{"formula": "rhombohedral Sr2Li2BN3", "sg": "No. 166", "xc": "DFT-PBE", "calculated band gap [eV]": 1.05}